HSE06 run on Re on Mo's site beside O on Se's site in free-standing monolayer 2H-MoSe2 finished: stable defect charge q (EF = midgap) = 1 e, most positive stable charge state = 1 e, smallest stable q (signed) = 0.00 e
rev-vdW-DF2 run on substitutional defect (NH3)_S in an unsupported 2H-WS2 monolayer finished: stable defect charge q (EF = midgap) = 0.00 e
r²SCAN+rVV10 run on Cl adatom at the Se surface of suspended single-layer Janus 2H-MoSSe finished: stable defect charge q (EF = midgap) = -1 e
r²SCAN+rVV10 run on O on B's site beside O on N's site in free-standing monolayer h-BN finished: stable defect charge q (EF = midgap) = 0.00 e
dielectric-dependent range-separated hybrid r²SCAN run on Ge_ad on free-standing ML 2H-MoTe2 (remark: a charge is only barely stable) finished: stable defect charge q (EF = midgap) = 0.00 e, most positive stable charge state = 2 e, smallest stable q (signed) = -1 e